Simulation summary

HSE06 predicts that Sr$_2$Al$_3$Ga$_5$S$_{14}$ (P1) has a mean interatomic distance between aluminum and its 4 nearest neighbouring atoms of 2.254 angstrom.
PBEsol predicts that Hg$_2$AlGa$_3$Se$_4$ (Cm) has a mean interatomic distance between aluminum and its 4 nearest neighbouring atoms of 2.445 angstrom.
r²SCAN gives MgAlInS4 (P222) a mean interatomic distance between aluminum and its 4 nearest neighbouring atoms of 2.267 angstrom.
r²SCAN predicts that AlIn$_2$B$_2$As$_5$ (Cm) has a mean interatomic distance between aluminum and its 4 nearest neighbouring atoms of 2.446 angstrom and a mean interatomic distance between indium and its 4 nearest neighbouring atoms of 2.603 angstrom.
HSE06 predicts that AlB$_3$As$_2$P$_2$ (Fmm2) has a mean interatomic distance between aluminum and its 4 nearest neighbouring atoms of 2.315 angstrom.
r²SCAN predicts that Ga3Al2Bi3Sb2 (C2) has a mean interatomic distance between aluminum and its 4 nearest neighbouring atoms of 2.732 angstrom.
HSE06 gives In$_2$AlGaB$_2$P$_6$ (P1) a mean interatomic distance between aluminum and its 4 nearest neighbouring atoms of 2.350 angstrom.
r²SCAN gives Ga2AlInAs3Sb (Cm) a mean interatomic distance between aluminum and its 4 nearest neighbouring atoms of 2.507 angstrom and a mean interatomic distance between indium and its 4 nearest neighbouring atoms of 2.669 angstrom.
r²SCAN predicts that In$_3$AlGa$_2$P$_5$Bi (Cm) has a mean interatomic distance between aluminum and its 4 nearest neighbouring atoms of 2.421 angstrom and a mean interatomic distance between gallium and its 4 nearest neighbouring atoms of 2.498 angstrom.
HSE06 predicts that Al$_3$InP$_3$Sb (Pmm2) has a mean interatomic distance between aluminum and its 4 nearest neighbouring atoms of 2.469 angstrom.
HSE06 gives orthorhombic Ga₄InAlPAs₅ (Pmm2) a mean interatomic distance between aluminum and its 4 nearest neighbouring atoms of 2.472 angstrom.
HSE06 gives Al$_3$InP$_2$AsSb (P1) a mean interatomic distance between aluminum and its 4 nearest neighbouring atoms of 2.473 angstrom.
r²SCAN predicts that ordered Al$_{0.5}$Ga$_{1.5}$S$_3$ (P1) has a mean interatomic distance between aluminum and its 4 nearest neighbouring atoms of 2.269 angstrom.
r²SCAN gives InAl2As2Sb (Cm) a mean interatomic distance between aluminum and its 4 nearest neighbouring atoms of 2.551 angstrom.
r²SCAN predicts that AlInSiS (Cc) has a mean interatomic distance between aluminum and its 4 nearest neighbouring atoms of 2.405 angstrom and a mean interatomic distance between indium and its 4 nearest neighbouring atoms of 2.623 angstrom.
HSE06 gives Al3GaP2AsSb (Pmm2) a mean interatomic distance between aluminum and its 4 nearest neighbouring atoms of 2.479 angstrom.
r²SCAN gives Al$_3$GaS$_4$Te$_2$ (Cm) a mean interatomic distance between aluminum and its 4 nearest neighbouring atoms of 2.367 angstrom.
r²SCAN gives monoclinic Y₄AlGaSi₄ (C2/m) a mean interatomic distance between aluminum and its 4 nearest neighbouring atoms of 2.641 angstrom and a mean interatomic distance between gallium and its 4 nearest neighbouring atoms of 2.655 angstrom.
HSE06+D3 predicts that InAlSSe (Pm) has a mean interatomic distance between aluminum and its 4 nearest neighbouring atoms of 2.450 angstrom.
r²SCAN predicts that AlGa3N4 (Cm) has a mean interatomic distance between aluminum and its 4 nearest neighbouring atoms of 1.900 angstrom and a mean interatomic distance between gallium and its 4 nearest neighbouring atoms of 1.948 angstrom.
HSE06 predicts that SrAl4S7 (C2/c) has a mean interatomic distance between aluminum and its 4 nearest neighbouring atoms of 2.255 angstrom.
r²SCAN gives Li2Al2S3Se (C2) a mean interatomic distance between aluminum and its 4 nearest neighbouring atoms of 2.293 angstrom.
HSE06 predicts that Al2Ga2P2AsSb (Pmm2) has a mean interatomic distance between aluminum and its 4 nearest neighbouring atoms of 2.466 angstrom.
r²SCAN gives ordered Al$_{0.5}$In$_{0.5}$Te (I222) a mean interatomic distance between aluminum and its 4 nearest neighbouring atoms of 3.061 angstrom.